First-principles data

Si(111) terminated with one Br per outermost Si atom, etch step (*Si)3SiBr + HBr(g) → (*Si)2SiBr2 + *SiH (HBr breaking the Si-Si back bond), 1.15 nm² supercell by transition-state theory on HSE06-D3(BJ)//r2SCAN+rVV10 (remark: r2SCAN+rVV10 missed its lab check on barriers; a lower path may exist) => log10 of the rate in s⁻¹ at which a free site reacts over the barrier with the gas at 1 Torr, 25 °C -60.6, log10 of the rate in s⁻¹ at which a free site reacts over the barrier with the gas at 1 Torr, 250 °C -33.8, log10 of the rate in s⁻¹ at which a free site reacts over the barrier with the gas at 1 Torr, 600 °C -19.4, common logarithm of the elementary-step rate constant in s⁻¹ at 25 °C, referenced to the adsorbed state -54.8, common logarithm of the elementary-step rate constant in s⁻¹ at 250 °C, referenced to the adsorbed state -26.7
clean m-HfO₂(1̄11), etch step *Hf + *OH + HCl(g) → *Hf-Cl + H2O(g) (HCl turning OH into H2O; once the site has reacted with 1 HCl), 1.31 nm² supercell by transition-state theory on HSE06-D3(BJ)//r2SCAN+rVV10 (remark: not checked against measurements; a barrierless path may exist; the products lie above the transition state) => log10 of the rate in s⁻¹ at which a free site reacts over the barrier with the gas at 1 Torr, 600 °C 4.7, common logarithm of the elementary-step rate constant in s⁻¹ at 25 °C, referenced to the adsorbed state 10.2, common logarithm of the elementary-step rate constant in s⁻¹ at 250 °C, referenced to the adsorbed state 11.1, common logarithm of the elementary-step rate constant in s⁻¹ at 600 °C, referenced to the adsorbed state 11.6
β-Si3N4(0001) with 6.0 Cl and 6.0 NH per nm², etch step (*N)2(*NH)SiCl + H2O(g) → (*N)2(*NH)Si(OH) + HCl(g) (H2O replacing Cl), 1.50 nm² cell by transition-state theory on r2SCAN+rVV10 (remark: this method missed its lab check on barriers) => log base 10 of the number of barrier crossings per second per open site from the gas at 25 °C and 1 Torr -18.4, log base 10 of the number of barrier crossings per second per open site from the gas at 250 °C and 1 Torr -9.8, log base 10 of the number of barrier crossings per second per open site from the gas at 600 °C and 1 Torr -5.1, decadic logarithm of the barrier-crossing rate constant in s⁻¹ from the adsorbed state at 25 °C -12.3
amorphous SiO2 with 4.1 Si-CH3 per nm², etch step (*O)2Si(CH3)2 + HCl(g) → (*O)2SiCl(CH3) + CH4(g) (HCl replacing CH3), at the Si that starts bonded to O at 1.64, O at 1.65, C at 1.84 and C at 1.85 Å, whose 1.84 Å bond breaks, 1.45 nm² cell by transition-state theory on RPBE//r2SCAN+rVV10 (remark: r2SCAN+rVV10 missed its lab check on barriers; may include the release of crowding strain; one patch of a glass that a learned potential made; one site of one small amorphous model) => log base 10 of the number of barrier crossings per second per open site from the gas at 25 °C and 1 Torr -33.0, log base 10 of the number of barrier crossings per second per open site from the gas at 250 °C and 1 Torr -17.8, log base 10 of the number of barrier crossings per second per open site from the gas at 600 °C and 1 Torr -9.7